Q: What does PBE+D3(BJ) give for 1T-TiTe$_{2}$?
A: The resistivity–mean free path product in the basal plane is 15.94 10⁻¹⁶ Ω m².

Q: What does PBE give for D022 Al$_{3}$Ti [#139]?
A: The resistivity–mean free path product in the basal plane is 14.19 10⁻¹⁶ Ω m² and the ρλ figure of merit for c-axis transport is 14.85 10⁻¹⁶ Ω m².

Task: estimate the PBEsol result for AgZr$_{2}$ [#139] (at 1.5 GPa).
Answer: resistivity–mean free path product in the basal plane 13.97 10⁻¹⁶ Ω m² and ρλ figure of merit for c-axis transport 12.19 10⁻¹⁶ Ω m²

Task: estimate the PBE result for CoFe$_{2}$Pd [#187] (on the lattice of MnFe2Co).
Answer: resistivity–mean free path product in the basal plane 4.599 10⁻¹⁶ Ω m² and ρλ figure of merit for c-axis transport 9.328 10⁻¹⁶ Ω m²

Task: estimate the PBE result for hexagonal NbB$_{2}$ (at 5 GPa).
Answer: resistivity–mean free path product in the basal plane 6.030 10⁻¹⁶ Ω m² and ρλ figure of merit for c-axis transport 5.864 10⁻¹⁶ Ω m²

Q: What does PBEsol give for AgHf$_{2}$ [#139]?
A: The resistivity–mean free path product in the basal plane is 19.35 10⁻¹⁶ Ω m² and the ρλ figure of merit for c-axis transport is 18.39 10⁻¹⁶ Ω m².

Task: estimate the PBEsol result for TiAl3-type Ga$_{3}$Ta.
Answer: resistivity–mean free path product in the basal plane 41.07 10⁻¹⁶ Ω m² and ρλ figure of merit for c-axis transport 28.33 10⁻¹⁶ Ω m²

Task: estimate the PBEsol result for AlCuAg [#156].
Answer: resistivity–mean free path product in the basal plane 9.131 10⁻¹⁶ Ω m² and ρλ figure of merit for c-axis transport 9.113 10⁻¹⁶ Ω m²

Task: estimate the optB88-vdW result for Al [#141].
Answer: resistivity–mean free path product in the basal plane 5.215 10⁻¹⁶ Ω m² and ρλ figure of merit for c-axis transport 4.306 10⁻¹⁶ Ω m²

Task: estimate the PBEsol result for Cu$_{2}$AgPt [#160].
Answer: resistivity–mean free path product in the basal plane 7.496 10⁻¹⁶ Ω m² and ρλ figure of merit for c-axis transport 12.46 10⁻¹⁶ Ω m²

Task: estimate the PBEsol result for NiRh$_{2}$Ru [#156] (on the lattice of RuCo2Ni).
Answer: resistivity–mean free path product in the basal plane 4.520 10⁻¹⁶ Ω m² and ρλ figure of merit for c-axis transport 5.112 10⁻¹⁶ Ω m²

Task: estimate the PBE result for TaZrSi$_{2}$ [#166] (on the lattice of TiTaSi2).
Answer: resistivity–mean free path product in the basal plane 11.50 10⁻¹⁶ Ω m² and ρλ figure of merit for c-axis transport 12.75 10⁻¹⁶ Ω m²

Task: estimate the PBEsol result for HfTaC$_{2}$ [#166].
Answer: resistivity–mean free path product in the basal plane 10.37 10⁻¹⁶ Ω m² and ρλ figure of merit for c-axis transport 9.457 10⁻¹⁶ Ω m²

Q: What does PBE give for tetragonal LaC2 [I4/mmm] (at 6 GPa)?
A: The resistivity–mean free path product in the basal plane is 14.00 10⁻¹⁶ Ω m² and the ρλ figure of merit for c-axis transport is 9.379 10⁻¹⁶ Ω m².

Q: What does PBEsol give for PtLi [#187]?
A: The resistivity–mean free path product in the basal plane is 7.360 10⁻¹⁶ Ω m² and the ρλ figure of merit for c-axis transport is 32.06 10⁻¹⁶ Ω m².

Task: estimate the PBE result for hcp Sn [P63/mmc].
Answer: resistivity–mean free path product in the basal plane 7.179 10⁻¹⁶ Ω m², ρλ figure of merit for c-axis transport 6.795 10⁻¹⁶ Ω m² and ΔE vs. the cubic diamond phase 62.21 meV atom⁻¹